Q: What does LDA (VWN)+SOC give for an isolated sheet of Cl$_{2}$Lu$_{2}$Sn (P$\bar{3}$m1) (2 layers)?
A: The density of states within about 0.2 eV of the Fermi level is 0.241 states/eV per atom.